Computed values

Within r2SCAN on HSE06 geometries, a chlorine dopant on an oxygen site adjacent to a vacancy on the oxygen sublattice in monoclinic zirconium oxide in P2_1/c (charge +2, spin 1/2, on the O site with 3 Zr at a mean 2.09 Å and the O site with 3 Zr at a mean 2.09 Å, about C1 symmetry, nucleus: Zr with 6 O at 2.05 to 2.27 Å, with the most spin) (remark: not checked against measurements) is found to have a quadrupole interaction constant eQV_zz/h for zirconium-91 of -42.2 MHz. Within r2SCAN-D4/SMD//B3LYP-D4, neutral In–P bond hydrolysis in In(OH)2(H2O)–PH2 (InP cluster model) in water (microsolvated by 2 additional waters, hydrolysis in pure water) (remark: this method missed its lab check; includes the metal's uptake of water; the metal may hold too few waters) is found to have a free energy of the second transition state (In–P bond breaking) relative to the isolated reactants at 25 °C of 29.9 kJ/mol and a product-complex free energy at 25 °C, referenced to the free reactants of 23.1 kJ/mol. An ordered monolayer of the alkyne C6H10 (Ge-H* + R-C≡CH → Ge-CH=CHR*, R = butyl) on Ge(111), with one H on each top Ge atom was studied in BEEF-vdW on rev-vdW-DF2 geometries (remark: not checked against measurements; a small difference, which magnifies errors), where its differential reaction energy per molecule from 3.61 to 4.81 molecules/nm² (negative = favorable) equals -2.1 eV. Within LAK on r2SCAN geometries, rutile GeO2 (P42/mnm) with Ta on 6.25% of the Ge sites (2.2×10²¹ cm⁻³) (periodic array of neutral dopants, at the undoped r2SCAN lattice, no spin-orbit coupling) (remark: not checked against measurements; one dopant per cell can't show mixed charge states) is found to have a number of free carriers each dopant contributes to the host bands of 0.00. Within rev-vdW-DF2, the reaction SiH3CH3* → SiH2CH3* + H* on Ni-terminated δ-Ni2Si(100) (axes b < a < c) precovered with 2.9 CH2CHCH2 per nm² (1.05 nm² cell) (remark: this method missed its lab check on clean surfaces' barriers; the layer rearranges into a higher form than its reference, and a lower one may exist) is found to have an intrinsic activation energy of the surface step, from the adsorbed reactant of 0.01 eV, a reverse activation barrier from the separately adsorbed products of 0.12 eV, a transition-state energy referenced to the vapour-phase reactant of -1.27 eV and a transition-state destabilisation relative to the clean surface, both energies referenced to the gas (positive = less stable) of 0.34 eV. The band of the rock of SiH2 bonded to Ge and Si (mixed with the rock of SiH3 bonded to Si; one mode per cell) at the reacting site after the step Si2H6(g) → Si2H5* + H* (at two bonded surface atoms (bare Si and bare Ge)) on otherwise H-terminated Si(110) (lateral cell size 1.3 nm²) was studied in DFT (PBEsol) (remark: not checked against measurements; the product may have lower forms; less sure, as it couples to atoms that were held; rough, from few k-points), where its total in-plane IR intensity per cell (both components added) equals 4.1 km/mol. Within r2SCAN ΔSCF on r2SCAN+rVV10 geometries, an O atom (in C12H27HfO3; bonded to C and Hf; one of 3 alike) of reacted Hf(OtBu)4 (split into C12H27HfO3 (on O) and C4H9O (on Mo)) on Mo(110) with half a monolayer of O adsorbed at three-fold hollows in a (2×1) pattern (adsorbed at a surface density of 0.55 × 10¹⁴ per cm²) (remark: its lab check passed, but had no case like this; other products may be lower) is found to have an O 1s binding energy (referenced to the Fermi level, calibrated to one measured line) of 530.85 eV. Within DFT (LDA), rock salt Al0.75Sc0.25N with Zn on 4.17% of the cation sites and Si on 4.17% of the cation sites (stress-free, one quasi-random Al32Sc12Si2Zn2N48 cell) (remark: the same calculation in HSE06 missed its lab check) is found to have a calculated band gap Eg (counting any defect levels) of 1.46 eV. Within transition-state theory on RPBE with r2SCAN+rVV10's prefactor, an Au monomer on W(100) (remark: the same calculation in r2SCAN+rVV10 missed its lab check on barriers) is found to have a single-path hopping rate in the second most favourable direction at 25 °C of 370000 s⁻¹, a single-path hopping rate in the second most favourable direction at 100 °C of 7.5e+06 s⁻¹, a single-path hopping rate in the second most favourable direction at 250 °C of 2.3e+08 s⁻¹ and a single-path hopping rate in the second most favourable direction at 400 °C of 1.6e+09 s⁻¹. Within RPBE//rev-vdW-DF2, RuCl2(CO)* dissociation into RuCl2* and CO* on the Al/Ru-terminated RuAl(110) surface (remark: this method puts whole depositions too far uphill) is found to have a ΔrE for separately adsorbed species of -0.50 eV. the reaction Rh(C2H4)2(acac)* + O* → Rh(CH3C(O)CHC(CH2)O)(C2H4)2* + OH* on Rh(100) (acac: acetylacetonate) was studied in optB88-vdW//rev-vdW-DF2 (remark: this method puts whole depositions too far uphill), where its ΔrE for separately adsorbed species equals -0.53 eV. Be-substituted SiGe (F-43m, 3.12% Be occupancy on the Ge site, 7.3×10²⁰ cm⁻³) (ordered alloy, neutral dopants in a periodic supercell, undoped r2SCAN lattice parameters, without SOC) was studied in TASK on r2SCAN geometries (remark: not checked against measurements), where its L-valley offset from the conduction band edge in the undoped material equals 0.541 eV and its doping-induced change in the conduction valley offset EL − Ec equals 0.017 eV. Within LAK on r2SCAN geometries, an In atom (bonded to 6 O; 3.97 Å from the defect) at an O vacancy holding one H (charge +1; as H on metal; the missing O was bonded to 1 In and 3 Zn; nearest metals Zn at 1.9 Å, Zn at 2.0 Å, In at 2.3 Å, Zn at 2.6 Å and Zn at 3.4 Å) in a-InZnO (In:Zn = 1:2) (remark: such values missed their lab check, which had only other elements; a learned potential made the glass) is found to have a C_Q(¹¹⁵In) of -123 MHz. Within r2SCAN+rVV10, the etch step COF2(g) → COF (on 1 Ge and 1 Si) + F (on 1 Si) (COF2 breaking its C-F bond) on clean Si0.5Ge0.5(100)-p(2×2) with buckled dimers (periodic slab with a lateral area of 1.22 nm²) (remark: its k-points omit Γ, so the gap may be too wide; one random arrangement of the alloy) is found to have a highest occupied level of the slab relative to the vacuum level before reaction of -5.29 eV and a vacuum-aligned LUMO level of the starting slab of -4.72 eV. the surface reaction of adsorbed NH3 with adsorbed Cl, giving adsorbed NH2 and HCl, on the mixed Sc/Si-terminated (010) face of ScSi with axes ordered c < a < b was studied in rev-vdW-DF2 (remark: this method missed its lab check; freeing the products takes more than this barrier; the path's real top is probably higher; only an estimate, as no saddle converged; a reactant or product has no intact minimum), where its energy barrier measured from the isolated adsorbed reactants equals 1.81 eV. Within RPBE//rev-vdW-DF2, the reaction Co(acac)3(g) + 3/2 Al(CH3)2Cl(g) → CoAl(s) + 1/2 AlCl3(g) + 9/2 C2H4(g) + 6 CO(g) + 3 CH4(g) (acac: acetylacetonate) (remark: this method missed its lab check, putting depositions too far uphill) is found to have a ΔEel for the reaction of 5.14 eV, a ΔrG at 200 °C, pi = 1 bar for every gas of -3.90 eV, a ΔrG at 300 °C, pi = 1 bar for every gas of -5.60 eV and a ΔrG at 400 °C, pi = 1 bar for every gas of -7.27 eV.